## polar orthorhombic Hf0.5Zr0.5O2 (space group 29) with a cation-site Ge fraction of 9.38%, σ = 0, single SQS configuration, Zr15Hf14Ge3O64
HSE06 on r2SCAN+rVV10 geometries results
remark: not checked against measurements
calculated band gap (counting any defect levels): 5.63 eV

## AlN (wurtzite), Sc content 41.7% of all cation sites, adjacent basal planes filled in turn by Sc, free of stress, Al28Sc20N48 per cell, easiest unconstrained route found for 180° polarization switching in 48 formula units
HSE06 on r2SCAN+rVV10 geometries results
calculated band gap (at the transition state): 3.71 eV

## anatase TiO2 with 3 Sc for Ti and 1 interstitial Sc in 16 formula units, lowest arrangement found, stress-free, space group P1
HSE06 on r2SCAN+rVV10 geometries results
remark: not checked against measurements
calculated band gap: 3.70 eV

## wurtzite AlN with Ca on 16.7% of the cation sites and Si on 16.7% of the cation sites, (0001) film at -3% biaxial strain, one quasi-random Al32Ca8Si8N48 cell
PBEsol results
remark: the same calculation in HSE06 missed its lab check
calculated band gap (counting any defect levels): 2.53 eV